First-principles data

monoclinic HfO2 in P21/c, Ca-on-Hf substitution next to a Ta-on-Hf substitution, global-minimum configuration found for each charge state by DD-r²SCAN (remark: the supercell may bias an open shell's anisotropy; not checked against measurements) → gradient of formation energy against tensile biaxial strain, (001) plane, charge -2, p-type limit (E_F at VBM) -177 meV/%, dE^f/dε under [100] uniaxial tension, charge state -2, E_F = E_V -134 meV/%
α-cristobalite SiO2(101) surface with 4.9 single silanol groups per nm², C atom (in C4H12N2P; bonded to 3 H and N; one of 4 alike) of the adsorbed product of the step O-H* + P(NMe2)3 → O-P(NMe2)2* + HNMe2, adsorption density 0.61 nm⁻² by HSE06 ΔSCF on r²SCAN+rVV10 geometries (remark: not checked against measurements; the product may have lower forms) → core-level C 1s binding-energy shift (relative to C bonded to 3 H and N in gaseous P(NMe2)3) 0.55 eV